Simulation summary

Ge1 Na1 O5 Sb1 in C2/c; HSE; computed E_gap: 4.23 eV
Ba3 Hf1 O15 Ta4 in Pc; r2SCANh; computed E_gap: 3.74 eV
La1 Si1 Te3 in P21/c; HSE; computed E_gap: 2.03 eV
LiUO2(PO4)·4H2O in P4/n; r2SCAN+rVV10; computed E_gap: 2.89 eV
F5 Ga1 Mg1 in C2221; HSE; computed E_gap: 8.34 eV
Cu3 K3 P2 in R-3m; DD-r2SCANH with spin-orbit coupling; computed E_gap: 2.32 eV
As1 Cu1 Na2 in Cmcm; HSE; computed E_gap: 1.28 eV
Al1 Cu1 S1 Se1 in I212121; HSE; computed E_gap: 2.63 eV
Mg5Te4S in Immm; r2SCANh; computed E_gap: 1.28 eV
anticotunnite lithia; HSE; computed E_gap: 7.49 eV [measured: Li2O (Fm-3m): band gap 8.0 eV (single crystal)]
SrCaGe in Pnma; HSE; computed E_gap: 0.87 eV
Ba3CrO5 in I4/mcm; HSE; computed E_gap: 3.21 eV
Ca1 O8 V3 in Cm; r²SCAN; computed E_gap: 0.44 eV
La3 Tl1 in Pm-3m; r²SCAN; computed E_gap: 0.00 eV [measured: band gap 0 eV (L1_2, AuCu3 type, a metal, no gap)]
Cs2S3 in Cmc21; HSE; computed E_gap: 2.43 eV
Co6 Dy3 Ge5 in Immm; r²SCAN (remark: 4f levels left out); computed E_gap: 0.00 eV